| formula | case | functional | remark | Fermi energy EF above the valence-band maximum (VBM) [eV] | optical (conductivity) effective mass of electrons [m_e] | unscreened plasma frequency [eV] |
|---|---|---|---|---|---|---|
| heavily antimony-doped 3C-SiC (F-43m, doping concentration 1.5×10²¹ cm⁻³, 3.12% Si-site substitution) | periodic charge-neutral doping, pristine r2SCAN lattice constants, SOC not included | TASK on r2SCAN geometries | the same calculation in HSE06 missed its lab check | 2.620 | 0.349 | 2.44 |